First-principles data

tetragonal ZnAgOsTa (P4mm, no. 99) (pressurized to 8 GPa) was studied in DFT (r2SCAN), where its calculated band gap E_g equals 0.00 eV.